H-covered 3C-SiC(001)-2×1, band of the bend of SiH bonded to two C and Si (the lower in wavenumber of 2 such; one mode per cell) at the reacting site before the step CH3(g) + H* → CH4(g) (at a surface Si atom), cell area 1.5 nm² | GGA-PBEsol (remark: not checked against measurements; less sure, as it couples to atoms that were held; rough, from few k-points) | in-plane IR intensity per cell (x + y): 400 km/mol
neutral Os atom interacting with a neutral Pb atom in vacuum, in the lowest electronic state located | scalar-relativistic r2SCAN | energy spacing of the two most stable electronic configurations identified at an interatomic distance of 2.4 Å: 0.16 eV
amorphous InGaZnO4, O atom (neighbours Ga at 2.05 Å (which has 6 O), In at 2.11 Å (6 O), In at 2.15 Å (3 O), In at 2.25 Å (5 O); 2.14 Å from the defect) at an O vacancy (charge 0; the missing O was bonded to 3 In and 1 Ga; nearest metals In at 1.7 Å, In at 2.2 Å, Ga at 2.2 Å, In at 2.3 Å and Ga at 3.5 Å) | HSE06 on r2SCAN geometries (remark: such values missed their lab check; a learned potential made the glass; it may ionize in a larger cell) | ¹⁷O quadrupolar coupling constant C_Q: 0.90 MHz | electric field gradient asymmetry parameter: 0.62
orthorhombic Pca2₁ ZrO2, (111) orientation, +1% biaxial strain, uniform P reversal, polar ↔ spacer layer exchange | LDA (remark: not checked against measurements) | energy barrier for polarization reversal: 36.2 meV per formula unit | ½ΔP on switching, c-axis component: 54.1 μC/cm2
tetragonal P4mm PbTiO3(001) slab between two Rh-terminated RhAl(001) contacts held at the same potential, 16 cation planes thick, ending in TiO2 below and PbO above, CsCl-type RhAl strained to fit the film, abrupt single-domain model, polarized away from the top interface | r2SCAN+rVV10 (remark: not checked against measurements; the electrode is strained by up to 7.8%; carriers spilled into the film in r2SCAN+rVV10, so barriers and fields reflect a pinned band edge, not the interface) | out-of-plane polarisation at the film centre normalised to the bulk value: 79 %
S at the Σ3 [1-10] symmetric tilt grain boundary with (111) boundary plane in bcc Mo, 1.45 solutes per nm² of boundary | r²SCAN (remark: this method missed its lab check) | segregation energy at the most favorable segregation site, referenced to the lowest-energy bulk Mo site (negative means segregation is favorable): -2.29 eV
fragmentation pathway [MoO2(OH)]⁺ → MoO(OH) + [O]⁺ (gas phase) | ωB97M-V//ωB97X-D3(BJ) (remark: not checked against measurements) | D(0 K): 10.89 eV
CH3N(CH2)CH2* → CH3N(CH)CH2* + H* on Al/Rh-terminated RhAl(110) | harmonic transition-state theory on RPBE//rev-vdW-DF2 | log10 of the rate constant of the forward reaction in s⁻¹ at 200 °C: 3.6 | log10 of the rate constant of the forward reaction in s⁻¹ at 300 °C: 5.3 | log10 of the rate constant of the forward reaction in s⁻¹ at 400 °C: 6.4 | log10 k_b (s⁻¹ per site, unit coverages) at 300 °C: 2.0
reaction Ir(MeCp)(cod)* → Ir(cod)* + (MeCp)* on Ir(111) precovered with 0.6 (MeCp) per nm², 1.61 nm² cell, cod: 1,5-cyclooctadiene | rev-vdW-DF2 (remark: this method missed its lab check on clean surfaces' barriers; any barrier to entering the layer is left out; the saddle is mainly another motion than the bond's breaking) | transition-state level on the energy profile, with the gas-phase reactant as zero: -0.05 eV
a vacancy of Cu in amorphous Cu50Ta50, mean over sites | PBEsol on r2SCAN geometries (remark: not checked against measurements; a learned potential made the glass; only 2 sites gave a value; sites were chosen for an easy hop of the host's atom) | vacancy formation energy relative to bulk Cu: 1.16 eV
B-Ta2O5 [C2/c], Si on Ta's site | r²SCAN | Q_Bader(Si), q = +3: 3.32 e | Q_Bader(Si), q = -1: 3.32 e
silyl-transfer reaction AlCl3 + SiH2Cl2 → Al(SiHCl2)Cl2 + HCl in the gas phase | PBE0-D3(BJ)//ωB97X-D3(BJ) (remark: not checked against measurements) | enthalpy of activation at 298 K (singlet pathway, from separated reactants): 139.0 kJ mol⁻¹
gas-phase abstraction Ru(dmpd)2 + OH → Ru(CH3C(CH2)CHC(CH2)CH2)(dmpd) + H2O, dmpd: 2,4-dimethylpentadienyl | PBE0-D3(BJ)//ωB97X-D3(BJ) (remark: the same calculation in ωB97M-V missed its lab check on activation energies) | Δ‡H at 298 K (doublet PES, referenced to separated reactants): -28.8 kJ mol⁻¹
single Cu atom on free-standing monolayer 1H-MoSe2 with one Se of the top layer substituted by O, as adsorbed, incident from above, supercell with 81 atoms in the sheet | HSE06+rVV10 on r2SCAN+rVV10 geometries | HOMO energy referenced to vacuum at the atom-bearing face: -4.42 eV | LUMO level, with the atom-side vacuum level as zero: -3.86 eV
LiTaO3 [#161], LiNbO3-type, uniaxial compression along [0001], other stress components relaxed | RPBE | compressive true stress σ_true at 12% compressive strain: 25.4 GPa
layered hexagonal (held flat) AlN with Zn on 16.7% of the cation sites and V on 8.33% of the cation sites, stress-free, one quasi-random Al36Zn8V4N48 cell | HSE06 on r2SCAN+rVV10 geometries (remark: not checked against measurements; a structure has almost no gap, so the k-mesh may be too coarse) | relative energy with respect to the wurtzite phase: 234.3 meV per formula unit
TiN [#225], unsupported 2.99-nm-thick nanosheet with (110) faces, made, 20-monolayer film, J ∥ [1-10], 300 K | r²SCAN (remark: not checked against measurements) | width-normalized ballistic conductance: 31.2 G₀/nm | Sharvin conductance per unit cross section G_Sh/A: 0.808 ×10¹⁵ S/m² | ballistic conductance per area normalized to the bulk value: 0.643 | fraction of bulk conductivity at the same constant scattering time: 0.458
H-covered Ge(001)-2×1, reaction GaCl3(g) + H* → GaCl2* + HCl(g) (exchange with a surface group; the two bonds swap partners) at a surface Ge atom, 2.56 nm² cell | r2SCAN+rVV10 (remark: not checked against measurements) | adsorption energy before reaction (negative if bound): -0.83 eV | reaction energy ΔE, separated reactants → separated products: 0.02 eV | energy of the adsorbed products relative to the separated reactants, before desorption: -0.40 eV | product desorption energy: 0.42 eV
amorphous Si3N4 with surface densities of 4.3 NH2 and 4.3 NH per nm², reaction N-H* + WCl5 → N-WCl4* + HCl at a full inhibitor layer of acetic acid (bound by AcOH + NH2* → C2H3O2* + NH3; 4.3 per nm²), less one molecule per cell,, 1.16 nm² surface unit cell, gas-phase pressure of 10 Pa | transition-state theory on r2SCAN+rVV10 (remark: not checked against measurements; an unconfirmed saddle; its edge-sharing tetrahedra may be unusually reactive; one patch of a glass that a learned potential made; the slab has a lower form; with estimated vibrations) | lg(r_net / s⁻¹) per site, competing pathways excluded, T = 250 °C: -2.5 | lg(r_net / s⁻¹) per site, competing pathways excluded, T = 400 °C: -2.2 | lg(r_net / s⁻¹) per site, competing pathways excluded, T = 550 °C: -1.9
In2O3 (amorphous), 72 In atoms, non-defective cell, melt-quench realization 4 | LAK on r2SCAN geometries (remark: such values missed their lab check, which had only other elements; a learned potential made the glass) | mean absolute ¹¹⁵In quadrupolar coupling constant C_Q over all sites: 189 MHz | mean absolute ¹¹⁵In quadrupolar coupling constant C_Q over the 30 sites coordinated by 5 O atoms: 201 MHz | mean absolute ¹¹⁵In quadrupolar coupling constant C_Q over the 40 sites coordinated by 6 O atoms: 183 MHz
clean W(110), bis(ethylcyclopentadienyl)ruthenium adsorbed on a full inhibitor layer of butanethiol (bound by BuSH → C4H9* + S* + ½ H2; 2.7 per nm²), 1.48 nm² surface unit cell, gas-phase pressure of 10 Pa | transition-state theory on rev-vdW-DF2//r2SCAN+rVV10 (remark: not checked against measurements; with estimated vibrations) | base-10 logarithm of the equilibrium fractional coverage of the intact adsorbate at 250 °C, without reactions: -7.3
LaPdSn [P-62m], r2SCAN structure | PBEsol + Boltzmann transport with a constant relaxation time (remark: the same calculation in r2SCAN missed its lab check on Hall coefficients for a constant mean free path; so anisotropic that a polycrystal's value can lie far from the mean) | ordinary low-field Hall coefficient R_H for B ∥ a at 295 K (negative for electrons): 5.55 ×10⁻¹⁰ m³/C | ordinary Hall resistivity per unit field ρ_H/B at 295 K for weak B along c (negative for electron-like conduction): -25.8 ×10⁻¹⁰ m³/C | ordinary Hall effect (OHE) coefficient averaged over orientations at 295 K (weak field, negative for electrons): -4.89 ×10⁻¹⁰ m³/C
the reaction CCHCHCHC(C)CHC* → CCHC(C)CHCHCC* + H* on Ru(0001) precovered with 3.9 O per nm², 1.02 nm² cell | rev-vdW-DF2 (remark: this method missed its lab check on clean surfaces' barriers) | forward barrier E_a,fwd, referenced to the adsorbed reactant: 1.68 eV | transition-state energy relative to that on the clean surface, both referenced to the gas phase: 1.20 eV
gaseous MgCp(SH), name: (cyclopentadienyl)(sulfanyl)magnesium | ωB97X-D3(BJ) | ZPE correction: 2.542 eV
neutral H atom interacting with a neutral Pd atom in vacuum, lowest state identified, spin-unrestricted SCF | scalar-relativistic r2SCAN | ⟨S²⟩ value at R = 0.6 Å: 0.75 | ⟨S²⟩ value at R = 0.7 Å: 0.75 | ⟨S²⟩ value at R = 0.8 Å: 0.75 | ⟨S²⟩ value at R = 0.9 Å: 0.75 | ⟨S²⟩ value at R = 1 Å: 0.75 | ⟨S²⟩ value at R = 1.1 Å: 0.75
zincblende GaP [#216], V_{Ga}-mediated Al_{Ga} diffusion, path: the lowest for long-range travel, charge -3 | GGA-PBEsol (remark: not checked against measurements) | diffusion barrier: 1.86 eV
aqueous conversion of [Sb(OH)4]⁻ (seesaw, singlet) to [SbO(OH)2]⁻ (trigonal pyramidal, singlet), equation balanced using liquid H2O | LC-ωPBE-D3(BJ)/SMD//B3LYP-D4 with no outer waters (remark: not checked against measurements) | Gibbs energy change under standard-state conditions at 25 °C: 11.3 kJ mol⁻¹
amorphous phase of MgSiO3, reaction Mg-O + H2O → Mg-OH + H-O of one molecule with one Mg-O bond, site: one bond selected for low TS energy, length: 1.91 Å, attacked Mg neighbours: 5 O, leaving O neighbours: 1 Si + 2 Mg, angles to the bond at O: 88°, 170° | r2SCAN+rVV10 (remark: this method missed its lab check on reaction energies; a learned potential made the glass; other bonds change too; the search is unsure in glasses with a metal; the attacked bond doesn't fully break) | net reaction energy E_rxn (reference: molecule in vacuum and empty glass matrix, negative values favorable): -0.95 eV
amorphous Al2O3 with 7.2 OH/nm², reaction [C2H3O2]* + AlMe2(OiPr) → Me* + [C2H3O2]AlMe(OiPr)* (AlMe2(OiPr) = isopropoxodimethylaluminium) at a full inhibitor layer of acetic acid (bound by AcOH + OH* → C2H3O2* + H2O; 5.4 per nm²), less one molecule per cell,, 1.11 nm² surface unit cell, gas-phase pressure of 10 Pa | transition-state theory on rev-vdW-DF2//r2SCAN+rVV10 (remark: not checked against measurements; an unconfirmed saddle; one patch of a glass that a learned potential made; the product can fall back, so it assumes a further step that takes 1 s; the reference layer relaxed to a lower form; the slab has a lower form; with estimated vibrations) | lg(r_net / s⁻¹) per site, competing pathways excluded, T = 150 °C: -15.4 | lg(r_net / s⁻¹) per site, competing pathways excluded, T = 250 °C: -15.8 | lg(r_net / s⁻¹) per site, competing pathways excluded, T = 350 °C: -16.0
Al-doped tetragonal (P42/nmc) HfO2 with Al on 6.25% of cation sites and compensating vacancies on 1.56% of O sites, epitaxial constraint: polar phase (001), biaxial strain -2%, orientation of lowest energy for this phase, 1 SQS, Hf30Al2O63 | r²SCAN (remark: not checked against measurements; the tetragonal cell is distorted, and is tetragonal only on average) | tr(ε_∞)/3: 4.60
substitutional chlorine impurity (Cl_O) in amorphous In-Ga-Zn-O of composition In:Ga:Zn = 2:2:1, O site with d(O–Ga) = 1.86 Å and d(O–In) = 2.09, 2.23 Å in the defect-free cell | HISS (remark: a learned potential made the glass; not checked against measurements; one site in one model; the ion has left its site, so it's more like an interstitial near a neutral vacancy) | transition level (1+/1-) below E_c: -0.25 eV
m-Hf0.5Zr0.5O2 (100) slab in vacuum (P21/c, 6 cation layers), plane-by-plane Hf/Zr ordering, uncovered surfaces | r2SCAN on r2SCAN+rVV10 geometries (remark: not checked against measurements) | γ_surf (mean of both faces): 1.8 J m-2 | relative energy ΔE referenced to monoclinic P21/c bulk: 524.0 meV per cation | vacuum-level difference ΔE_vac between the two sides (absolute value): 0.00 eV